## ZrO2 in the antipolar orthorhombic Pbca structure with a non-compensated O vacancy content of 3.12% (per O site), clamped to the polar phase's (111) plane at +2% biaxial strain, in its own lowest orientation, Zr32O62 cell
HSE06 on r2SCAN+rVV10 geometries results
remark: not checked against measurements
calculated bandgap (counting any defect levels): 1.9 eV

## Ho-substituted m-phase HfO2 (P21/c) with a Ho cation fraction of 18.8% and a compensating O-vacancy fraction of 4.69%, stress-free, one quasi-random Hf26Ho6O61 cell
HSE06 on r2SCAN+rVV10 geometries results
remark: not checked against measurements; 4f levels left out
calculated bandgap (counting any defect levels): 5.4 eV

## planar-constrained hexagonal h-GaN with 37.5% of the cations replaced by Mg and 12.5% by W, stress-free, one quasi-random Ga24Mg18W6N48 cell
LDA results
remark: the same calculation in HSE06 missed its lab check; an electronic state is unsure
calculated bandgap (counting any defect levels): 0.0 eV

## antipolar orthorhombic (Pbca) Hf0.5Zr0.5O2 with La on 12.5% of the cation sites and compensating vacancies on 3.12% of the O sites, clamped to the polar phase's (001) plane at 0% biaxial strain, in its own lowest orientation, one quasi-random Hf14Zr14La4O62 cell
HSE06 on r2SCAN+rVV10 geometries results
remark: not checked against measurements
calculated bandgap (counting any defect levels): 5.3 eV

## layered hexagonal (held flat) AlN with Mg on 16.7% of the cation sites and Si on 16.7% of the cation sites, clamped to the wurtzite phase's (0001) plane at 0% biaxial strain, one quasi-random Al32Mg8Si8N48 cell
PBEsol results
remark: the same calculation in HSE06 missed its lab check
calculated bandgap (counting any defect levels): 2.9 eV

## antipolar orthorhombic (Pbca) ZrO2 co-doped with 6.25 cat.% Ge and 6.25 cat.% Ce, stress-free, one quasi-random Zr28Ge2Ce2O64 cell
LDA results
remark: not checked against measurements
calculated bandgap (counting any defect levels): 2.0 eV

## P42/nmc tetragonal ZrO2:(La,Cl), La on 6.25% of cation sites, Cl on 3.12% of anion sites, stress-free, one quasi-random Zr30La2O62Cl2 cell
HSE06 on r2SCAN+rVV10 geometries results
remark: not checked against measurements; the tetragonal cell is distorted, and is tetragonal only on average
calculated bandgap (counting any defect levels): 5.2 eV

## SrHfO3 perovskite with 2 In on Hf sites and 1 oxygen vacancy per 8 f.u., lowest arrangement found, stress-free, space group Pm
r2SCAN+rVV10 results
remark: not checked against measurements
calculated bandgap: 2.7 eV

## monoclinic (P21/c) Hf0.5Zr0.5O2 with K on 6.25% of the cation sites and compensating vacancies on 4.69% of the O sites, stress-free, one quasi-random Hf15Zr15K2O61 cell
HSE06 on r2SCAN+rVV10 geometries results
remark: not checked against measurements
calculated bandgap (counting any defect levels): 5.2 eV

## Cr-doped wurtzite GaN with Cr on 16.7% of cation sites, stress-free, one quasi-random Ga40Cr8N48 cell, uniform polarization reversal through the layered hexagonal structure
HSE06 on r2SCAN+rVV10 geometries results
calculated bandgap (at the transition state): 1.9 eV

## AlN in the wurtzite structure with 2.08% C and 2.08% O anion substitution, stress-free, Al48CN46O cell, lowest unconstrained path found for polarization reversal in 48 formula units
HSE06 on r2SCAN+rVV10 geometries results
calculated bandgap (at the transition state): 5.0 eV

## antipolar orthorhombic (Pbca) HfO2 with Y on 12.5% of the cation sites and compensating vacancies on 3.12% of the O sites, clamped to the polar phase's (111) plane at -2% biaxial strain, in its own lowest orientation, one quasi-random Hf28Y4O62 cell
HSE06 on r2SCAN+rVV10 geometries results
remark: not checked against measurements
calculated bandgap (counting any defect levels): 5.7 eV

## a bilayer of WSiGeN4 (N-Ge-N-W-N-Si-N from the bottom) on MoSi2N4 in AbBcBbA BaAcAaB stacking, sites lettered from the bottom, anions in capitals, strained to a common lattice
rev-vdW-DF2 with spin-orbit coupling results
remark: not checked against measurements
calculated bandgap: 1.4 eV

## monoclinic (P21/c) ZrO2 with Sc on 6.25% of the cation sites and W on 3.12% of the cation sites, stress-free, one quasi-random Zr29Sc2WO64 cell
r²SCAN results
remark: not checked against measurements
calculated bandgap (counting any defect levels): 2.9 eV

## Hf0.5Zr0.5O2 in the tetragonal P42/nmc structure with Ba replacing 6.25% of the cations, charge-balanced by vacancies on 3.12% of the O sites, clamped to the polar phase's (001) plane at 0% biaxial strain, in its own lowest orientation, one quasi-random Hf15Zr15Ba2O62 cell
HSE06 on r2SCAN+rVV10 geometries results
remark: not checked against measurements; the tetragonal cell is distorted, and is tetragonal only on average
calculated bandgap (counting any defect levels): 5.5 eV

## polar orthorhombic Hf0.5Zr0.5O2 (space group Pca2_1) with 6.25% of the cations replaced by Mg and 12.5% by Ta, stress-free, one quasi-random Hf13Zr13Ta4Mg2O64 cell, uniform polarization reversal with oxygen crossing the cation planes, through Pbcm
HSE06 on r2SCAN+rVV10 geometries results
calculated bandgap (at the transition state): 4.6 eV